Simulation summary

Within r2SCAN+rVV10, the polar Pca2₁ phase of Hf0.5Zr0.5O2 with 6.25 cat.% Sr and compensating vacancies on 3.12% of O sites (no applied stress, one quasirandom Hf15Zr15Sr2O62 supercell, lowest-energy route found for polarity inversion of 32 f.u., path unconstrained) (remark: not checked against measurements) is found to have an energy barrier for polarization reversal of 22.6 meV per formula unit.
Within r2SCAN, GaN (wurtzite), In content 25% of cation sites (no applied stress, one quasirandom Ga36In12N48 supercell, lowest-energy route found for polarity inversion of 48 f.u., path unconstrained) (remark: not checked against measurements) is found to have an energy barrier for polarization reversal of 109.3 meV per formula unit.
polar orthorhombic (Pca21) Hf0.5Zr0.5O2 with Ti on 6.25% of the cation sites ((111) film at +2% biaxial strain, one quasi-random Hf15Zr15Ti2O64 cell, lowest unconstrained path found for polarization reversal in 32 formula units) was studied in HSE06 on r2SCAN+rVV10 geometries (remark: not checked against measurements), where its energy barrier for polarization reversal equals 35.6 meV per formula unit.
Within PBEsol, AlN (wurtzite), Y content 16.7% of cation sites ((0001) thin film, in-plane biaxial strain +2%, one Al40Y8N48 quasirandom supercell, homogeneous ferroelectric switching along the path through the planar h-BN-like configuration) (remark: not checked against measurements) is found to have an energy barrier for polarization reversal of 235.0 meV per formula unit and an energy of the switched state relative to the initial state, with the dopant sites unchanged of 2.6 meV per formula unit.
Within r2SCAN+rVV10, the polar Pca2₁ phase of Hf0.5Zr0.5O2 with 6.25 cat.% Sc and compensating vacancies on 1.56% of O sites (+1% biaxially strained (001) film, disorder represented by a single Hf15Zr15Sc2O63 SQS, concerted polarization flip via Pbcm as the oxygens pass between cations from one side of their plane to the other) (remark: not checked against measurements) is found to have an energy barrier for polarization reversal of 152.5 meV per formula unit, an energy of the switched state relative to the initial state, with the dopant sites unchanged of 2.7 meV per formula unit and a half the switched polarization along c of 67.8 μC/cm².
AlN (wurtzite), Gd content 16.7% of cation sites ((0001) thin film, in-plane biaxial strain -3%, one Al40Gd8N48 quasirandom supercell, homogeneous ferroelectric switching along the path through the planar h-BN-like configuration) was studied in HSE06 on r2SCAN+rVV10 geometries (remark: not checked against measurements), where its energy barrier for polarization reversal equals 566.5 meV per formula unit.
Within r2SCAN, polar orthorhombic (Pca21) Hf0.5Zr0.5O2 with Gd on 6.25% of the cation sites and compensating vacancies on 1.56% of the O sites (stress-free, one quasi-random Hf15Zr15Gd2O63 cell, uniform polarization reversal through the tetragonal structure) (remark: not checked against measurements; the tetragonal structure is distorted) is found to have an energy barrier for polarization reversal of 50.1 meV per formula unit, an energy of the switched state relative to the initial state, with the dopant sites unchanged of 21.4 meV per formula unit and a half the switched polarization along c of 46.9 μC/cm².
Within r2SCAN+rVV10, ZnO (wurtzite), Mg content 16.7% of cation sites ((0001) thin film, in-plane biaxial strain 0%, one Zn40Mg8O48 quasirandom supercell, homogeneous ferroelectric switching along the path through the planar h-BN-like configuration) (remark: not checked against measurements) is found to have an energy barrier for polarization reversal of 225.6 meV per formula unit and an energy of the switched state relative to the initial state, with the dopant sites unchanged of -0.1 meV per formula unit.
Within r2SCAN+rVV10, polar orthorhombic (Pca21) ZrO2 with Ce on 18.8% of the cation sites (stress-free, one quasi-random Zr26Ce6O64 cell, uniform polarization reversal with the polar and spacer layers swapping roles) (remark: not checked against measurements) is found to have an energy barrier for polarization reversal of 13.7 meV per formula unit, an energy of the switched state relative to the initial state, with the dopant sites unchanged of 1.9 meV per formula unit and a half the switched polarization along c of 43.5 μC/cm².
GaN (wurtzite), La content 8.33% of cation sites ((0001) thin film, +2% epitaxial strain, one Ga44La4N48 SQS supercell, lowest unconstrained path found for ferroelectric switching of 48 f.u.) was studied in HSE06 on r2SCAN+rVV10 geometries (remark: not checked against measurements), where its energy barrier for polarization reversal equals 75.9 meV per formula unit.
Within r2SCAN, polar orthorhombic (Pca21) Hf0.5Zr0.5O2 (0% biaxially strained (111) film, disorder represented by a single Hf16Zr16O64 SQS, concerted polarization flip via Pbcm as the oxygens pass between cations from one side of their plane to the other) (remark: not checked against measurements) is found to have an energy barrier for polarization reversal of 164.3 meV per formula unit and a half the switched polarization along c of 68.5 μC/cm².
Within HSE06 on r2SCAN+rVV10 geometries, polar orthorhombic ZrO2 (space group Pca2_1) with 3.12% of the cations replaced by Y and 1.56% of the anions replaced by F (fully relaxed, one Zr31YO63F SQS, uniform shift-across (SA) switching path through Pbcm, O passing through the cation planes) (remark: not checked against measurements) is found to have an energy barrier for polarization reversal of 161.0 meV per formula unit.
AlN (wurtzite), Zn content 8.33% and Ti content 8.33% of cation sites (σ = 0, Al40Zn4Ti4N48 SQS (one configuration), homogeneous P reversal, wurtzite → h-BN-like → inverted wurtzite) was studied in HSE06 on r2SCAN+rVV10 geometries (remark: not checked against measurements), where its energy barrier for polarization reversal equals 176.7 meV per formula unit.
the polar Pca2₁ phase of Hf0.5Zr0.5O2 with 6.25 cat.% Gd and compensating vacancies on 1.56% of O sites ((111) film with εxx = εyy = 0% in the film plane, one Hf15Zr15Gd2O63 SQS supercell, homogeneous reversal, former spacer layers carrying the polarization afterwards and former polar layers acting as spacers) was studied in r2SCAN (remark: not checked against measurements), where its energy barrier for polarization reversal equals 47.5 meV per formula unit, its energy of the switched state relative to the initial state, with the dopant sites unchanged equals 17.6 meV per formula unit and its half the switched polarization along c equals 46.3 μC/cm².
Within r2SCAN+rVV10, AlN (wurtzite), Zn content 12.5% and Mo content 4.17% of cation sites (σ = 0, Al40Zn6Mo2N48 SQS (one configuration), homogeneous P reversal, wurtzite → h-BN-like → inverted wurtzite) (remark: not checked against measurements; a structure has almost no gap, so the k-mesh may be too coarse) is found to have an energy barrier for polarization reversal of 188.6 meV per formula unit and an energy of the switched state relative to the initial state, with the dopant sites unchanged of 4.8 meV per formula unit.
Ce-substituted Pca2₁ ZrO2, 6.25% of cation sites ((111) film with εxx = εyy = +2% in the film plane, one Zr30Ce2O64 SQS supercell, homogeneous reversal, former spacer layers carrying the polarization afterwards and former polar layers acting as spacers) was studied in r2SCAN (remark: not checked against measurements), where its energy barrier for polarization reversal equals 19.4 meV per formula unit, its energy of the switched state relative to the initial state, with the dopant sites unchanged equals 0.0 meV per formula unit and its half the switched polarization along c equals 42.6 μC/cm².
GaN (wurtzite), Ca content 4.17% and Ta content 2.08% of cation sites (no applied stress, one quasirandom Ga45Ca2TaN48 supercell, lowest-energy route found for polarity inversion of 48 f.u., path unconstrained) was studied in LDA (remark: not checked against measurements), where its energy barrier for polarization reversal equals 113.0 meV per formula unit.
Within r2SCAN+rVV10, GaN (wurtzite), Mg content 33.3% and Ta content 16.7% of cation sites (no applied stress, one quasirandom Ga24Mg16Ta8N48 supercell, lowest-energy route found for polarity inversion of 48 f.u., path unconstrained) (remark: not checked against measurements) is found to have an energy barrier for polarization reversal of 49.9 meV per formula unit.
Within HSE06 on r2SCAN+rVV10 geometries, the polar Pca2₁ phase of ZrO2 with 6.25 cat.% Cr and compensating vacancies on 1.56% of O sites (no applied stress, one quasirandom Zr30Cr2O63 supercell, lowest-energy route found for polarity inversion of 32 f.u., path unconstrained) (remark: not checked against measurements; the saddle is unconfirmed) is found to have an energy barrier for polarization reversal of 25.1 meV per formula unit.
the polar Pca2₁ phase of HfO2 with 6.25 cat.% Bi and compensating vacancies on 1.56% of O sites (no applied stress, one quasirandom Hf30Bi2O63 supercell, lowest-energy route found for polarity inversion of 32 f.u., path unconstrained) was studied in r2SCAN+rVV10 (remark: not checked against measurements), where its energy barrier for polarization reversal equals 50.9 meV per formula unit.
polar orthorhombic (Pca21) ZrO2 with Ga on 3.12% of the cation sites, Sc on 3.12% of the cation sites and compensating vacancies on 1.56% of the O sites (stress-free, one quasi-random Zr30GaScO63 cell, lowest unconstrained path found for polarization reversal in 32 formula units) was studied in LDA (remark: not checked against measurements), where its energy barrier for polarization reversal equals 29.8 meV per formula unit.
AlN (wurtzite), B content 16.7% of cation sites ((0001) thin film, in-plane biaxial strain +3%, one Al40B8N48 quasirandom supercell, homogeneous ferroelectric switching along the path through the planar h-BN-like configuration) was studied in r2SCAN (remark: not checked against measurements), where its energy barrier for polarization reversal equals 259.7 meV per formula unit and its energy of the switched state relative to the initial state, with the dopant sites unchanged equals 3.8 meV per formula unit.
Pca2_1 ZrO2:Sn with 3.12% Sn on the cation sublattice and 3.12% uncompensated O vacancies on the O sublattice (at zero stress, one Zr31SnO62 SQS realization, spatially uniform switching, roles of polar and spacer layers exchanged) was studied in PBEsol (remark: not checked against measurements), where its energy barrier for polarization reversal equals 30.8 meV per formula unit, its energy of the switched state relative to the initial state, with the dopant sites unchanged equals -0.1 meV per formula unit and its half the switched polarization along c equals 52.3 μC/cm².
Within HSE06 on r2SCAN+rVV10 geometries, AlN (wurtzite), Sc content 25% of cation sites ((0001) thin film, in-plane biaxial strain -3%, one Al36Sc12N48 quasirandom supercell, homogeneous ferroelectric switching along the path through the planar h-BN-like configuration) (remark: not checked against measurements) is found to have an energy barrier for polarization reversal of 523.5 meV per formula unit.